Calculated properties

delafossite silver indium oxide (space group No. 166) by DFT-r2SCAN => D_calc 7.17 g/cm³, signed distance to the hull of all other phases (positive above) -31 meV atom⁻¹, crystal binding energy relative to isolated atoms 3.98 eV atom⁻¹